r²SCAN+rVV10 gives lead niobate (PbNb<sub>2</sub>O<sub>6</sub>) (C2/m) a formation energy per atom of -2.62 eV atom⁻¹.
PET-OMat-S (machine-learned potential) predicts that LiCuS (F-43m) has a lowest optical phonon frequency at Γ (imaginary shown as negative) of 142.8 cm^-1.
GFN1-xTB (tight binding) gives In3GaPAs3 (R3m) a cell volume per atom of 26.2 Å³/atom.
vdW-DF2 gives epsilon-FeSi-type nickel monosilicide ([001] axis strained uniaxially by +2.4%) a lowest optical phonon frequency at Γ (imaginary shown as negative) of 64.86 cm^-1.